| Crystal | System | Theory | Remark | Result |
|---|---|---|---|---|
| stepped 4H-SiC(000-1) surface with bilayer steps, H-terminated except at the reaction site | reaction NH2* → NH* + H* (decomposition of an adsorbed fragment; the group's H moves to a surface Si atom that is two bonds from its site) at two neighbouring atoms of a step's edge (Si-NH2 and bare Si), 2.62 nm² simulation cell | transition-state theory on HSE06-D3(BJ)//r²SCAN+rVV10 | r2SCAN+rVV10 missed its lab check on barriers | decadic logarithm of the kinetic constant for passing over the barrier, k in s⁻¹, at 1100 °C 6.6; decadic logarithm of the kinetic constant for passing over the barrier, k in s⁻¹, at 1350 °C 7.5; decadic logarithm of the kinetic constant for passing over the barrier, k in s⁻¹, at 1600 °C 8.3 |
| amorphous In-Ga oxide (In:Ga = 1:1) | O atom (neighbours Ga at 1.83 Å (which has 4 O), In at 2.05 Å (5 O), In at 2.19 Å (6 O); 2.9 Å from the defect) at an O vacancy (charge 0; the missing O was bonded to 3 In; nearest metals In at 1.7 Å, In at 1.9 Å, In at 2.6 Å, Ga at 3.4 Å and Ga at 3.5 Å), 1 eV broadening, energy scale calibrated to ZnO's measured peak | r²SCAN with half a core hole | such values missed their lab check; a learned potential made the glass | E_onset (O K-edge, σ = 0.25 Mb) 531.23 eV; centroid energy of the O K-edge absorption spectrum between 528 and 548 eV 538.90 eV; energy of the 1st of 4 peaks in the oxygen K-edge X-ray absorption spectrum 534.0 eV; O K-edge XAS peak position (peak 2 of 4) 537.8 eV; O K-edge absorption peak energy (3rd of 4 peaks) 541.7 eV; O K-edge XAS peak position (4th of 4 peaks) 544.6 eV |
| gaseous [MoOCl4]2 | - | PBE0-D3(BJ) | - | dipole moment of the molecule, μ 0.00 D; energy of the highest-lying occupied molecular orbital -8.93 eV; calculated HOMO/LUMO gap, ΔEH-L 3.31 eV; E_ZPVE 49.2 kJ/mol; standard-state entropy at 298 K 583 J/(mol K); harmonic vibrational frequency of the most intense IR band 425 cm-1 |
| gas-phase dissociative electron attachment e⁻ + EtSH → CH2CH2SH + H⁻ | parent molecule: ethanethiol | B2GP-PLYP-D3(BJ)//ωB97X-D3(BJ) | not checked against measurements | 0 K thermochemical threshold energy 3.67 eV |